[PBEsol ΔSCF on r2SCAN+rVV10 geometries] bare NiAl(110), surface Ni atom (bonded to 6 Al and 4 Ni, and to Br of the adsorbate; 0.2 Å below the adsorbate-free surface's top heavy atom; one of 2 alike) beside reacted HBr (split into Br (on Al and Ni) and H (on Ni)), coverage 1.08 per nm² (remark: its lab check passed, but had no case like this; other products may be lower): binding energy E_b of the nickel 2p3/2 level with respect to the Fermi energy after calibration to one experimental line = 852.52 eV, Ni 2p3/2 binding energy shift relative to the substrate peak = -0.35 eV
[RPBE ΔSCF on r2SCAN+rVV10 geometries] bare NiSi (010) substrate (Pnma axes, b < a, c), surface Ni atom (bonded to 5 Si, and to C of the adsorbate; 0.2 Å above the adsorbate-free surface's top heavy atom) beside reacted Mo(CO)6 (split into C5MoO5 (on Ni and Si) and CO (on Ni)), adsorption density 0.89 nm⁻² (remark: its lab check passed, but had no case like this; the thin slab distorts; the surface is metastable, as it has a lower form; its calibration, in a metal, may not carry over; other products may be lower): binding energy E_b of the nickel 2p3/2 level with respect to the Fermi energy after calibration to one experimental line = 853.46 eV